Simulation summary

At the r²SCAN level, TaW2B2C (space group Cmmm, #65) shows a shear modulus of elasticity of 192 GPa and a Young's modulus (Y) of 487 GPa.
According to GGA-PBE, tetragonal AgO has a shear modulus of elasticity of 21 GPa and a Young's modulus (Y) of 56 GPa.
According to r²SCAN, RbUO3 (space group Pm-3m) has a shear modulus of elasticity of 75 GPa and a Young's modulus (Y) of 193 GPa.
At the r²SCAN level, Yb2CuAgSb2 (space group P3m1, #156) (no spin) shows a shear modulus of elasticity of 34 GPa and a Young's modulus (Y) of 86 GPa.